Calculated properties

- Na2LaSbS4 (Imma): DFT (r2SCAN) 3p orbital population per S atom (occupied states) 4.9, barycentre of the filled part of the S 3p band referenced to the valence band edge E_v -2.14 eV
- C15H13Br2ClN2O3 (P-1): hybrid DFT (HSE06) theoretical bandgap energy 3.02 eV
- C8H24FeN2Se10Sn4 (I-4): r2SCAN+rVV10 2p orbital population per N atom (occupied states) 2.3, barycentre of the filled part of the N 2p band referenced to the valence band edge E_v -8.32 eV, 1s orbital population per H atom (occupied states) 0.6, barycentre of the filled part of the H 1s band referenced to the valence band edge E_v -7.09 eV, 3d orbital population per Fe atom (occupied states) 6.3, barycentre of the filled part of the Fe 3d band referenced to the valence band edge E_v -3.18 eV
- TaNi2Te2S (P2_1/m): r2SCAN+rVV10 worst-axis ρ_0λ 68.7 ×10⁻¹⁶ Ω m²
- HfTiIr6 (P4/mmm): DFT (r2SCAN) compression modulus 309 GPa
- Fr3NpF6 (C2/m): DFT (r2SCAN) E_f -3.33 eV/atom
- AgZn3Ga4 (C2/m): DFT (r2SCAN) Zn–Ga nearest-neighbor distance 2.65 angstrom, Ag–Zn nearest-neighbor distance 2.69 angstrom
- Y2H2S (P-3m1): DFT (r2SCAN) reflectance trough wavelength 510 nm, dip reflectance 38 %
- KPrF4 (Pnma): hybrid DFT (HSE06) (remark: 4f levels left out) theoretical smallest valence-to-conduction band separation at the same k-point 9.47 eV
- NbFe3Ni12 (P4/mmm): DFT (r2SCAN) average volume per atom 11.2 Å³/atom
- CaMg6Zr (P4/mmm): DFT (r2SCAN) first-neighbor distance r(Mg–Mg) 3.08 angstrom, Mg–Zr nearest-neighbor distance 3.17 angstrom, Ca–Mg nearest-neighbor distance 3.25 angstrom
- Zr5Pd4Zn (P4/mmm): DFT (r2SCAN) width of the hyperbolic region 0.00 eV, average imaginary part of the interband relative permittivity (800–2500 nm) 39
- K2MnI2Cl2 (C2/m): r2SCAN+U+rVV10 electron effective mass 2.70 m0
- AuAsP2O8 (C2/m): hybrid DFT (HSE06) theoretical bandgap energy 3.02 eV
- Sr2Pd3AgBi4 (P-4m2): r2SCAN+rVV10 average volume per atom 25.7 Å³/atom
- CrSn3Se6 (R3): r2SCAN+rVV10 Bader partial charge averaged over Cr sites 1.24 e, Bader partial charge averaged over Sn sites 1.13 e, Bader partial charge averaged over Se sites -0.77 e
- SrCaV(PO4)2 (P-1): hybrid DFT (HSE06) theoretical bandgap energy 3.96 eV
- CaGa2Al (Cmcm): DFT (r2SCAN) N(E_F) 0.34 per eV per atom
- dicopper sulfide (Pnma): r2SCAN shifted to the HSE06 gap refractive index n_a at 589 nm 3.61, refractive index for 589 nm light polarised parallel to the b-axis 4.15, RI at 589 nm (along c) 4.06
- C13H9Fe2NO6S (P-1): r2SCAN+rVV10 H–C nearest-neighbor distance 1.08 angstrom, C–O nearest-neighbor distance 1.15 angstrom, N–C nearest-neighbor distance 1.35 angstrom, Fe–C nearest-neighbor distance 1.74 angstrom, C–S nearest-neighbor distance 1.81 angstrom
- Bi4CdSe7 (P-3m1): r2SCAN+rVV10 shifted to the HSE06 gap theoretical absorption edge offset above E_g 0.46 eV, direct absorption onset at α = 10 μm⁻¹ 2.02 eV, coefficient of direct absorption for 589 nm light 15 per μm, maximum theoretical PV efficiency for a 0.5-micrometer-thick absorber (direct absorption only) 20.8 %
- Sc2ZnAl5 (Pbam): DFT (r2SCAN) ħω_p (intraband, unscreened) 5.05 eV, lowest principal unscreened plasma frequency 4.97 eV, lowest-energy plasmon 15.26 eV, solar absorptivity of the opaque material 41 %, visible light transmission (VLT) through a 10 nm film 13 %, width of the hyperbolic region 0.00 eV
- La2Au2Al (C2/m): DFT (r2SCAN) elastic stiffness constant C11 92.1 GPa, elastic stiffness constant C12 64.6 GPa, elastic stiffness constant C13 54.2 GPa, elastic stiffness constant C22 115 GPa, elastic stiffness constant C23 55.0 GPa, elastic stiffness constant C33 94.6 GPa
- CaLaCo (Cmcm): DFT (r2SCAN) largest sphere-integrated spin magnetic moment 1.56 μ_B